DFT results

When In7Mg8BiSe16S4 in P3m1, trigonal is calculated with HSE06+D3, the calculated energy band gap is 1.3 eV.